Formula & Symmetry & System & Functional & E$_{strained}$ − E$_{unstrained}$ [meV per atom] & Average in-plane stress (tensile positive) [GPa] \\
\hline
perovskite cesium cadmium fluoride & - & (001) in-plane biaxial strain of -1% & PET-OMat-S (machine-learned potential) & 1.252 & -1.079 \\
Si$_{2}$GeO$_{6}$ & C2, no. 5 & (001) in-plane biaxial strain of +1.5% & rigid-ion Morse (force field) & 1.371 & 1.051 \\